Simulation summary

formula	system	functional	remark	result
aqueous-phase ligand exchange between [BF(OH)₂(H₂O)] and HF yielding [BF₂(OH)(H₂O)] + H₂O	-	PBE0-D3(BJ)/SMD//B3LYP-D4 with 12 explicit outer waters	not checked against measurements, and ωB97M-V/SMD's mean absolute error on binding constants is 1.8 log units	logarithm of the equilibrium constant (log_10 K) at 25 °C 3.2
aqueous-phase ligand exchange between [TaO(OH)₃(H₂O)₂] and C₆H₆O yielding [Ta(C₆H₅O)(OH)₄(H₂O)] + H₂O	ligand, in any protonation state: phenolate	PBE0-D3(BJ)/SMD//B3LYP-D4 with no outer waters	not checked against measurements, and ωB97M-V/SMD's mean absolute error on binding constants is 8.1 log units	logarithm of the equilibrium constant (log_10 K) at 25 °C 2.6
reaction [Hf(OH)₄(H₂O)₂] + H₂PO₂⁻ + H⁺ ⇌ [Hf(H₂PO₂)(OH)₃(H₂O)₂] + H₂O in aqueous solution	ligand, in any protonation state: hypophosphite	DLPNO-CCSD(T)/CBS//B3LYP-D4 plus ωB97M-V/SMD solvation with no outer waters and a literature proton hydration energy	not checked against measurements, and ωB97M-V/SMD's mean absolute error on binding constants is 8.1 log units	logarithm of the equilibrium constant (log_10 K) at 25 °C 13.7
reaction [Ge(C₂O₄)(OH)₂(H₂O)₂] + C₂H₂O₄ ⇌ [Ge(C₂O₄)₂(H₂O)₂] + 2 H₂O in aqueous solution	ligand, in any protonation state: oxalate	ωB97M-V/C-PCM//B3LYP-D4 with no outer waters	not checked against measurements, and ωB97M-V/SMD's mean absolute error on binding constants is 8.1 log units	logarithm of the equilibrium constant (log_10 K) at 25 °C 1.6
the aqueous equilibrium [SiO(OH)3]⁻ + C4H6O6 ⇌ [Si(C4H4O6)(OH)3]⁻ + H2O	ligand, in any protonation state: L-tartrate	r2SCAN-D4/SMD//B3LYP-D4 with 12 explicit outer waters	not checked against measurements, and ωB97M-V/SMD's mean absolute error on binding constants is 1.8 log units	logarithm of the equilibrium constant (log_10 K) at 25 °C 3.1
the aqueous equilibrium [Sn(OH)4(H2O)2] + C6H8O7 ⇌ [Sn(C6H6O7)(OH)2(H2O)2] + 2 H2O	ligand, in any protonation state: citrate	ωB97M-V/C-PCM//B3LYP-D4 with no outer waters	not checked against measurements, and ωB97M-V/SMD's mean absolute error on binding constants is 8.1 log units	logarithm of the equilibrium constant (log_10 K) at 25 °C 7.0
reaction [Sn(OH)₆]²⁻ + H₃PO₄ ⇌ [Sn(HPO₄)(OH)₄(H₂O)]²⁻ + H₂O in aqueous solution	ligand, in any protonation state: phosphate	ωB97M-V/SMD//B3LYP-D4 with no outer waters	not checked against measurements, and ωB97M-V/SMD's mean absolute error on binding constants is 8.1 log units	logarithm of the equilibrium constant (log_10 K) at 25 °C 17.5; standard free energy of reaction (ΔG°_r, 25 °C) -99.7 kJ mol⁻¹
the aqueous equilibrium [Si(OH)4] + C4H6O5 ⇌ [Si(C4H4O5)(OH)2(H2O)] + H2O	ligand, in any protonation state: L-malate	DLPNO-CCSD(T)/CBS//B3LYP-D4 plus ωB97M-V/SMD solvation with no outer waters	not checked against measurements, and ωB97M-V/SMD's mean absolute error on binding constants is 8.1 log units	logarithm of the equilibrium constant (log_10 K) at 25 °C -4.5
aqueous equilibrium [SiO2F2]²⁻ + HF + H2O ⇌ [SiF3(OH)3]²⁻	-	PBE0-D3(BJ)/SMD//B3LYP-D4 with no outer waters	not checked against measurements, and ωB97M-V/SMD's mean absolute error on binding constants is 8.1 log units	logarithm of the equilibrium constant (log_10 K) at 25 °C 9.9
the aqueous equilibrium [WO2F3(OH)]²⁻ + HF ⇌ [WO2F4]²⁻ + H2O	-	r2SCAN-D4/SMD//B3LYP-D4 with no outer waters	not checked against measurements, and ωB97M-V/SMD's mean absolute error on binding constants is 8.1 log units	logarithm of the equilibrium constant (log_10 K) at 25 °C 8.5
reaction [MoO₄]²⁻ + C₂H₅NO₂ ⇌ [MoO₃(C₂H₄NO₂)(OH)]²⁻ in aqueous solution	ligand, in any protonation state: glycinate	ωB97M-V/SMD//B3LYP-D4 with 12 explicit outer waters plus a DLPNO-CCSD(T) correction found without them	not checked against measurements, and ωB97M-V/SMD's mean absolute error on binding constants is 1.8 log units	logarithm of the equilibrium constant (log_10 K) at 25 °C -6.6
reaction [SiO₂(OH)₂]²⁻ + H₄SiO₄ ⇌ [SiO(H₂SiO₄)(OH)₂]²⁻ + H₂O in aqueous solution	ligand, in any protonation state: silicate	r2SCAN-D4/SMD//B3LYP-D4 with 12 explicit outer waters	not checked against measurements, and ωB97M-V/SMD's mean absolute error on binding constants is 1.8 log units	logarithm of the equilibrium constant (log_10 K) at 25 °C 0.5
aqueous-phase ligand exchange between [TaF(OH)₄(H₂O)] and HF yielding [TaF₂(OH)₃(H₂O)] + H₂O	-	ωB97M-V/SMD//B3LYP-D4 with no outer waters	not checked against measurements, and ωB97M-V/SMD's mean absolute error on binding constants is 8.1 log units	logarithm of the equilibrium constant (log_10 K) at 25 °C 8.9; standard free energy of reaction (ΔG°_r, 25 °C) -50.7 kJ mol⁻¹